DFT results

crystal & space group & case & theory & remark & result \\
\hline
decomposition of surface-bound CH$_{3}$C to surface-bound CH$_{2}$C and hydrogen adatom on Ru(0001) & - & - & harmonic transition-state theory on rev-vdW-DF2 & this method missed its lab check on barriers & log10 of the forward rate constant in s⁻¹ (200 °C) 8.3; log10 of the forward rate constant in s⁻¹ (300 °C) 8.9; log10 of the forward rate constant in s⁻¹ (400 °C) 9.4; log10 of the backward rate constant in s⁻¹ (300 °C, per site at unit coverages) 8.0 \\
Al-terminated CsCl-type NiAl(100) roughened by 0.75 monolayer of its own atoms on random lattice sites & - & mean over 2 configurations, 131 Å² surface unit cell & LAK + Boltzmann transport & the same calculation in r2SCAN missed its lab check on pure metals & diffuseness 1 - p of electron scattering (share of drift momentum lost, 0 if specular) 0.857; added resistivity times thickness per surface of a thick film 9.68 μΩ cm nm \\
gas-phase dissociative electron attachment e⁻ + HMe-amd → CH3NC(CH3)NH + CH3⁻ & - & parent molecule: N,N'-dimethylacetamidine & B2GP-PLYP-D3(BJ)//ωB97X-D3(BJ) & not checked against measurements & thermochemical threshold energy at 0 K 3.41 eV \\
perovskite-phase SrTiO$_{3}$ & - & (110) film at +2% biaxial strain, space group Cc, pseudocubic axes a ≤ b & LDA & the same calculation in r2SCAN+rVV10 missed its lab check; the cell is polar, so this may be a frozen ferroelectric's response; its symmetry isn't settled; r2SCAN+rVV10 missed a lab check of how strain shifts anatase's soft mode; omits the quantum motion that keeps real SrTiO3 non-polar & soft-mode frequency along a 87 cm-1; soft-mode frequency along b 87 cm-1; soft-mode frequency along c 87 cm-1; soft-mode share of the ionic permittivity along a 0.42; soft-mode share of the ionic permittivity along b 0.42; soft-mode share of the ionic permittivity along c 0.32 \\
the gas-phase dissociative electron attachment e⁻ + SiMe2(OH) → SiMe(OH)⁻ + CH3 & - & - & CCSD(T)//ωB97X-D3(BJ) & not checked against measurements & thermochemical threshold energy at 0 K 2.14 eV \\
indium gallium zinc oxide (InGaZnO$_{4}$) & P2/m, #10 & W–vacancy complex (W$_\text{In}$–V$_\text{In}$), Ga and Zn ordered in rows, charge +1, spin 1/2, on the In site with 6 O at a mean 2.19 Å and the In site with 6 O at a mean 2.19 Å, about C1 symmetry, nucleus: In with 6 O at 2.13 to 2.24 Å, 5.06 Å from the atom with the most spin & DD-PBE0 on HSE06 geometries & - & quadrupole coupling eQVzz/h of ¹¹⁵In 161 MHz; net spin on the atom (in its Voronoi cell) 0.000 electrons \\
fragmentation of adsorbed CH$_{3}$NH into CH$_{3}$ and NH adspecies on Si-terminated Mo$_{5}$Si$_{3}$(110) & - & - & rev-vdW-DF2 & not checked against measurements & reaction energy (each species adsorbed separately) -0.40 eV \\
Si-O bond breaking by H2O in the water-solvated Si(OH)$_{3}$-OSi(OH)$_{3}$ cluster model of SiO$_{2}$ & - & 1 further explicit water, in pure water, associative path & r²SCAN-D4/SMD//B3LYP-D4 & this method missed its lab check & Gibbs energy barrier at 25 °C (largest rise from the reactants or any minimum reached first) 98.4 kJ/mol; log10 of the Eyring rate per bond in s⁻¹ (25 °C, in pure water) -4.5 \\
wurtzite aluminium nitride & - & B–vacancy pair moving on the Al sublattice, path: the lowest for long-range travel within one plane, charge -3 & HSE06 & a rival form or path lies close; not checked against measurements & lowest principal value of the saddle's elastic dipole less the ground state's orientation average (positive if it expands the crystal) -9.3 eV; middle principal value of the saddle's elastic dipole less the ground state's orientation average (positive if it expands the crystal) 3.0 eV; highest principal value of the saddle's elastic dipole less the ground state's orientation average (positive if it expands the crystal) 8.2 eV \\
one Se adatom on unsupported puckered single-layer GeSe & - & - & dielectric-dependent range-separated hybrid r²SCAN & a charge is only barely stable & most stable charge with Fermi level in mid gap 0.00 e; highest stable charge 1 e; lowest stable charge -2 e \\
the gas-phase dissociative ionization e⁻ + AlMe2(OCH2CF3) → AlMe(OCH2CF3) + CH3⁺ + 2 e⁻ & - & - & r²SCAN-D4//ωB97X-D3(BJ) & not checked against measurements & thermochemical threshold energy at 0 K 13.43 eV \\
gas-phase dissociation InF3(py) → InF3 + pyridine & - & py: pyridine & ωB97M-V//ωB97X-D3(BJ) & not checked against measurements & bond dissociation energy at 0 K 1.59 eV \\
reaction of ZrF$_{4}$ with HI to form ZrF$_{3}$I and HF in the gas phase & - & - & r²SCAN-D4//ωB97X-D3(BJ) & the same calculation in ωB97M-V missed its lab check on activation energies; the saddle lies below the separated products & activation enthalpy at 298 K (from separated reactants, singlet path) 17.1 kJ/mol \\
gaseous Mo(EtCp)(NO) & - & name: (ethylcyclopentadienyl)(nitrosyl)molybdenum & PBE0-D3(BJ)//ωB97X-D3(BJ) & a ground state's spin is unsure & electronic energy of the singlet relative to the triplet 0.16 eV; electronic energy of the quintet relative to the triplet 0.39 eV \\
bond scission in a free SnH$_{3}$(CF$_{3}$) molecule to form SnH$_{3}$ and CF$_{3}$ & - & - & CCSD(T)//ωB97X-D3(BJ) & not checked against measurements & bond dissociation energy at 0 K 2.88 eV \\
one N2 molecule on free-standing monolayer h-BN with a triangular nine-atom hole (six B and three N) whose 9 rim atoms each carry one H & - & at the equilibrium physisorption geometry & r²SCAN+rVV10 & - & shortest distance from the molecule's N to the sheet's B 3.71 Å; N-N bond length in the molecule 1.099 Å; largest displacement of an atom of the sheet 0.04 Å; net spin moment 0.00 μB \\
gas-phase reaction Ru(acac)3 → Ru(acac)2(CH3) + CH3C(O)CHCO & - & acac: acetylacetonate & rev-vdW-DF2//ωB97M-V & the same calculation in ωB97M-V missed its lab check on main-group barriers; the saddle lies below the separated products; a bond opens before this saddle, over an unknown barrier & activation enthalpy at 298 K (one step) 193.8 kJ/mol \\
Pd2Si & P-62m & interstitial Pd & r2SCAN & not checked against measurements; the vibrations may not be converged with the k-points; the crystal distorts easily, so it may depend on the cell; may be far off, as the crystal is nearly unstable; an unusually small prefactor, for which the harmonic approximation is untested & Vineyard attempt frequency (along c) 0.00078 THz \\
Zn in place of one Si atom 0.6 Å below the Si-terminated hexagonal MoSi2(10-11) surface & - & - & RPBE on rescaled rev-vdW-DF2 geometries & the same calculation in rev-vdW-DF2 missed its lab check on pure metals & substitution energy (Zn taken from solid Zn, Si returned to solid Si) 0.37 eV; segregation energy (from the like site 4.5 Å deep, negative if this site is favored) -0.60 eV \\
hafnium zirconate (HfZrO$_{4}$) & Pc, #7 & Hf-site vacancy (V$_\text{Hf}$), ordered alloy, lowest-energy configuration for each charge state & r2SCAN & not checked against measurements & relaxation volume (charge -4, Fermi level at the valence band top) 10.7 Å³; relaxation volume (charge -4, Fermi level at the conduction band bottom) 2.3 Å³; slope of the formation energy with tensile biaxial strain in the (001) plane (charge -4, Fermi level at the valence band top) -128 meV/%; slope of the formation energy with tensile strain under uniaxial stress along [100] (charge -4, Fermi level at the valence band top) 37 meV/% \\
an extra Cu atom in amorphous TaB2 & - & relaxed from the largest voids, mean over sites & RPBE on r²SCAN geometries & not checked against measurements; a learned potential made the glass & solution energy (against bulk Cu) 0.66 eV \\
a-HfO$_{2}$ with an OH site density of 6.7 sites/nm² & - & reaction Ru(tmm)(CO)3 → Ru(tmm)(CO)2* + CO (Ru(tmm)(CO)3 = tricarbonyl(trimethylenemethane)ruthenium) at a full inhibitor layer of aniline (bound by aniline + OH* → C6H6N* + H2O; 4.2 per nm²), supercell area 1.19 nm², p$_{gas}$ = 10 Pa & transition-state theory on optB88-vdW//r²SCAN+rVV10 & not checked against measurements; a surface atom is drawn up, over an unknown barrier; from a constrained structure, not a true saddle; one patch of a glass that a learned potential made; with estimated vibrations & Arrhenius activation energy of the reaction from the adsorbed state (250 °C) 3.31 eV; log10 of the rate constant of the reaction from the adsorbed state in s⁻¹ (250 °C) -18.7; log10 of the reaction probability per collision (250 °C) -31.3 \\
GeH$_{3}$(CF$_{3}$)⁻(g) → GeH$_{2}$(CF$_{3}$)(g) + H⁻(g) & - & - & ωB97M-V//ωB97X-D3(BJ) & not checked against measurements; the ion is at best metastable & dissociation energy at 0 K 2.49 eV \\
trinickel aluminide (Ni$_{3}$Al) & Pm$\bar{3}$m, #221 & V_Al–F complex, F with 1 Al and 2 Ni neighbors, one Ni leaving its site to form the antisite Ni_Al & r2SCAN & run without spin, though r2SCAN would give the crystal moments & shortest F-Al distance 1.85 Å; shortest F-Ni distance 2.12 Å; distance of F from the nearest ideal Ni site (a vacated one) 0.78 Å \\
freestanding 2H-MoS$_{2}$ monolayer with neighboring Mo and S vacancies & - & - & dielectric-dependent range-separated hybrid r²SCAN & such values missed their lab check & transition level above valence band (+1/0) 0.43 eV; transition level below conduction band (+1/0) 2.33 eV; transition level relative to the vacuum level (+1/0) -6.23 eV; transition level above valence band (0/-1) 1.51 eV; transition level below conduction band (0/-1) 1.24 eV; transition level relative to the vacuum level (0/-1) -5.15 eV \\
wurtzite Zn0.67Mg0.33O with Hf on 4.17% of the cation sites and compensating vacancies on 4.17% of the cation sites & - & stress-free, one quasi-random Zn28Mg16Hf2O48 cell, single domain & PBEsol & not checked against measurements & piezoelectric constant e33 1.63 C/m²; piezoelectric constant e31 -0.46 C/m²; piezoelectric constant e15 -0.37 C/m²; piezoelectric constant e31,f of a clamped film -1.68 C/m² \\
the gas-phase dissociation HfCl3(OH) → HfCl2(OH) + Cl & - & - & B2GP-PLYP-D3(BJ)//ωB97X-D3(BJ) & not checked against measurements & bond dissociation energy at 0 K 5.29 eV \\
an O vacancy in amorphous Ga-Zn oxide (Ga:Zn = 2:1) & - & mean over sites & r2SCAN & a learned potential made the glass; not checked against measurements; the RPA puts such levels lower in energy & transition level below conduction band (+2/0) 0.22 eV; transition level below conduction band (+2/0, after any downhill hop at each charge) 0.09 eV; transition level below conduction band (+2/0, with both charges kept at one site) 0.28 eV \\
clean W(110) & - & reaction AlEt3 → C6H14Al* + H* (by C-H scission; AlEt3 = triethylaluminium) at a full inhibitor layer of (dimethylamino)trimethylsilane (bound by SiMe3(NMe2) → SiC5H14N* + ½ H2; 2.0 per nm²), supercell area 1.48 nm², p$_{gas}$ = 10 Pa & transition-state theory on rev-vdW-DF2//r²SCAN+rVV10 & not checked against measurements; assumes that the H is carried off; from a constrained structure, not a true saddle; the top may be a constrained point on the way into the layer; with estimated vibrations & log10 of the net rate per site in s⁻¹, ignoring competing reactions (150 °C) -5.7; log10 of the net rate per site in s⁻¹, ignoring competing reactions (250 °C) -4.9; log10 of the net rate per site in s⁻¹, ignoring competing reactions (350 °C) -4.3 \\
VN/o-HfO$_{2}$/VN stack in short circuit ((001)-oriented Pca2_1 film, N-terminated (111) electrodes) & - & 8 cation planes thick, rock-salt VN strained to fit the film, abrupt single-domain model, polarization counted from cubic fluorite, at the interface that the polarization points toward & r²SCAN+rVV10 & not checked against measurements; an electrode reconstructed; the film reconstructed here & areal density of contacts from the film's Hf to the electrode's V 22.9 per nm²; shortest length of contacts from the film's Hf to the electrode's V 2.93 Å; mean length of contacts from the film's Hf to the electrode's V 3.43 Å \\
interstitial H in amorphous In-Ga-Zn oxide (In:Ga:Zn = 1:4:1) & - & - & HISS & a learned potential made the glass; not checked against measurements; in r2SCAN it would probably ionise first at some sites; a larger cell would probably lower r2SCAN's barrier at some sites & standard deviation over sites of the lowest single-hop barrier (charge -1, from H on metal to a hydroxyl) 0.48 eV \\
zincblende carborundum & - & Sn incorporated on the Si sublattice (Sn$_\text{Si}$), using elemental reference phases for the atomic chemical potentials & r²SCAN with HSE06 band edges & not checked against measurements & formation energy with Fermi level in mid gap 3.04 eV; most stable charge with Fermi level in mid gap 0.00 e \\